DFT results

* Tl2RuO4 in Pnma, #62, double counting: following, bands: r2scan, kelvin: 600, wavelength: 633: r²SCAN+DMFT at 600 K with no U on the anions, paramagnetic, from the conductivity under 0.5 eV (remark: as a metal, which may be false) plasma energy of the conductivity under 0.5 eV by DMFT 1.54 eV
* MnCu3 in P4/mmm, #123: DFT (r2SCAN) shear modulus 58 GPa, Young's modulus 152 GPa
* Bi2Sb in P-3m1, #164: G0W0@r²SCAN lifetime of electrons at 2 eV by G0W0 7.6 fs, inelastic mean free path of electrons at 2 eV by G0W0 12.9 nm, inelastic mean free path of electrons at 5 eV by G0W0 2.6 nm, lifetime of holes at 2 eV by G0W0 6.7 fs, inelastic mean free path of holes at 2 eV by G0W0 7.4 nm
* Ta9Ir8AuIn2Sn7 in I-4m2, #119, (001)-oriented surface: DFT (r2SCAN) surface energy 1.71 J/m2
* BeGa2GeN4 in I-42m, #121, temperature: 300, mass of: Be, mass: 65.4: Boltzmann equation in r²SCAN+rVV10, with Be's mass set to 65.4 share of the lattice thermal conductivity that is tunnelling between modes at 300 K by the Boltzmann equation in r2SCAN, with one element's mass changed 0.23 %, share of the heat-carrying phonons' scattering that is by four-phonon collisions at 300 K by the Boltzmann equation in r2SCAN, with one element's mass changed 3.4 %, free path beyond which half of the heat is carried at 300 K by the Boltzmann equation in r2SCAN, with one element's mass changed 130.2 nm, lattice thermal conductivity along a at 300 K by the Boltzmann equation in r2SCAN, with one element's mass changed 63.07 W/(m K), lattice thermal conductivity along b at 300 K by the Boltzmann equation in r2SCAN, with one element's mass changed 63.07 W/(m K), lattice thermal conductivity along c at 300 K by the Boltzmann equation in r2SCAN, with one element's mass changed 65.05 W/(m K)
* Ru2B in P6_3/mmc, #194, spin-orbit: if heavy: anisotropic Eliashberg theory in r²SCAN superconducting temperature by anisotropic Eliashberg theory in r2SCAN, with any correction for spin-orbit coupling 0.0 K
* LiCo(PO4)F in P-1, #2: r²SCAN+U free path beyond which half of the heat is carried at 300 K by the Boltzmann equation in r2SCAN+U 22.4 nm, share of the heat-carrying phonons' scattering that is by four-phonon collisions at 300 K by the Boltzmann equation in r2SCAN+U 11.8 %
* VOF3 in P-421m: DFT (r2SCAN) shear modulus 10 GPa, Young's modulus 23 GPa